r²SCAN+rVV10 gives a single Ni adatom at an A step (with a square microfacet) of Ru(0001) (remark: this method missed its lab check on barriers; the slab's magnetism may be an artefact) an upper-terrace surface diffusion activation energy, hop mechanism of 0.302 eV, a migration barrier along the step bottom, by hopping of 0.791 eV, an Ea for step descent by exchange (initial state at the upper step edge) of 0.753 eV and an Ehrlich-Schwoebel (ES) barrier, exchange mechanism, as descent saddle minus terrace saddle of 0.574 eV. r²SCAN+rVV10 predicts that a single Mo adatom at an A step (with a square microfacet) of Rh(111) (remark: this method missed its lab check on barriers; the adatom is metastable, as it's lower once it enters or rearranges the surface; the slab's magnetism may be an artefact) has an upper-terrace surface diffusion activation energy, hop mechanism of 0.438 eV, a migration barrier along the step bottom, by hopping of 0.833 eV, a step-descent barrier by hopping, from the upper step edge of 1.024 eV, a ΔEES for the hopping mechanism, ETS(descent) − ETS(terrace) of 0.743 eV, an Ea for step descent by exchange (initial state at the upper step edge) of 0.248 eV and an Ehrlich-Schwoebel (ES) barrier, exchange mechanism, as descent saddle minus terrace saddle of -0.032 eV. RPBE predicts that an isolated Ir adatom at an Cu-alloyed B-type step edge on Ir(111) (Cu in alternate edge sites) (remark: the same calculation in r2SCAN+rVV10 missed its lab check on barriers; the adatom is metastable, as it's lower once it enters or rearranges the surface; the added element's arrangement is assumed) has an upper-terrace surface diffusion activation energy, hop mechanism of 0.439 eV, a migration barrier along the step bottom, by hopping of 0.618 eV, a step-descent barrier by hopping, from the upper step edge of 1.236 eV, a ΔEES for the hopping mechanism, ETS(descent) − ETS(terrace) of 0.483 eV, an Ea for step descent by exchange (initial state at the upper step edge) of 0.513 eV and an Ehrlich-Schwoebel (ES) barrier, exchange mechanism, as descent saddle minus terrace saddle of -0.240 eV. r²SCAN+rVV10 predicts that Ta adatom at a close-packed Mo(110) step (remark: this method missed its lab check on barriers; the slab's magnetism may be an artefact) has an upper-terrace surface diffusion activation energy, hop mechanism of 0.552 eV, a migration barrier along the step bottom, by hopping of 0.635 eV, a step-descent barrier by hopping, from the upper step edge of 1.753 eV, a ΔEES for the hopping mechanism, ETS(descent) − ETS(terrace) of 1.646 eV, an Ea for step descent by exchange (initial state at the upper step edge) of 0.684 eV and an Ehrlich-Schwoebel (ES) barrier, exchange mechanism, as descent saddle minus terrace saddle of 0.577 eV.